Computed values

| Compound | Symmetry | Functional | ΔE<sub>f</sub> [eV/atom] |
|---|---|---|---|
| PdNb | P2/m, monoclinic | SCAN | -0.35 |